Calculated properties

## tetragonal Sr2MnTeO6 [#87]
hybrid DFT (HSE06) results
remark: not the ground state
net spin moment: 0.5 μB/atom

## tetragonal GdSnS [#129]
PBEsol+SOC results
net spin moment: 2.3 μB/atom

## hexagonal SrCo3Al2 [#191]
DFT-PBEsol results
net spin moment: 0.3 μB/atom

## tetragonal Mn2Sb (dimanganese antimonide) [#129]
hybrid DFT (HSE06) results
remark: not the ground state
net spin moment: 3.0 μB/atom
experiment: saturation moment per atom 0.633 μB